First-principles data

Hf-V-Co compound Hf3VCo4 in P4/mmm / DFT (LDA) (remark: doubtful; without LO-TO splitting) / highest phonon wavenumber at q = 0 (without LO–TO splitting): 252 cm^-1